BaVAs2O8 [C2/m], at 15 GPa
functional: r²SCAN-L
max. atomic spin moment m$_s$: 0.950 μ_B